Calculated properties

Cs$_2$NaMnC$_6$N$_6$ (space group No. 14); r²SCAN; Cs-site V$_{zz}$ -2.71 ×10²¹ V/m²; (V$_{xx}$ − V$_{yy}$)/V$_{zz}$ at the Cs site 0.63; Cs NQCC (absolute value) 0.224 MHz; maximum cesium nuclear quadrupole resonance (NQR) frequency 0.046 MHz; Na-site V$_{zz}$ -0.30 ×10²¹ V/m²; (V$_{xx}$ − V$_{yy}$)/V$_{zz}$ at the Na site 0.59
K$_3$YB$_2$O$_6$ (space group No. 164); r²SCAN; Y-site V$_{zz}$ 0.194 ×10²¹ V/m²; (V$_{xx}$ − V$_{yy}$)/V$_{zz}$ at the Y site 0.00; B-site V$_{zz}$ 2.69 ×10²¹ V/m²; (V$_{xx}$ − V$_{yy}$)/V$_{zz}$ at the B site 0.00; B NQCC (absolute value) 2.64 MHz; maximum boron nuclear quadrupole resonance (NQR) frequency 1.32 MHz